Computed values

According to r²SCAN+rVV10, Ca2NbON2 (P-3m1) has a solar absorptance αs (flat surface) of 64 %, a −ε1/ε2 at 1550 nm of 4.41, an optical reflectance for 1550 nm light of 68 %, a luminous transmittance in daylight (10 nm film) of 56 %, a polarization contrast in reflectance at 1550 nm of 73 points and a second-highest principal plasma energy divided by the highest of 1.

At the PBEsol, for the best-conducting or the mean polarisation level, hexagonal AsSr (P-6m2) (wavelength: 633, thickness: 10) shows a photon energy at which the interband ε2 reaches 1 for the best-conducting or the mean polarization of 1.26 eV.

According to r²SCAN+rVV10, rhombohedral BaHIS (R3m) has a lowest zone-center optical phonon frequency of 66 cm^-1, a maximum phonon frequency ω_max at Γ (with NAC) of 2595 cm^-1 and an average frequency of the IR-active modes of 85 cm^-1.

According to r2SCAN, trigonal PbPtSe (P3121) has an energy relative to the most stable decomposition products of 31 meV atom⁻¹ and a density of states at the Fermi level of 0.32 per eV per atom.

According to HSE06, cubic K2O3Sn2 (I213) has a calculated Eg (direct) of 1.79 eV.

At the HSE06, of the electrons alone, at long wavelengths level, tetragonal BrCsF2 (P4/mmm) shows a birefringence of 0.201 and a n of 1.507.

At the HSE06 level, rhombohedral AcO6Ra2Ta (R-3) shows a calculated Eg (direct) of 5.25 eV, a D_calc of 9.21 g/cc and an energy relative to the most stable decomposition products of -3 meV atom⁻¹.

According to GW (G0W0@r²SCAN), tetragonal FTl (P4/nmm) (start: r²SCAN) has a calculated VBM–CBM gap of 4.6 eV.

At the r2SCAN level, LiRh4AlGe2 (R-3m) shows an average volume per atom of 13 Å³/atom.

According to PBEsol, hexagonal Au4RbTh (P6/mmm) has a phonon contribution to the resistivity at room temperature along the best-conducting axis of 12.68 micro-ohm cm, a ρ_max/ρ_min over crystal directions of 19.05, a phonon-limited electrical resistivity at 77 K from the Ziman formula of 4.24 micro-ohm cm, a relative temperature coefficient of the electron-phonon resistivity, d(ln ρ)/dT, at room temperature of 0.34 % per K, an electron mean free time in the Drude model at room temperature of 13.2 fs and a ħω_p (PBEsol) of 4.47 eV.

At the r2SCAN level, tetragonal K2O2Zn (I4/mmm) shows a formation energy per atom of -1.4 eV per atom.

According to HSE06, MgGe2As2S2 (P-3m1) has a calculated VBM–CBM gap of 1.7 eV.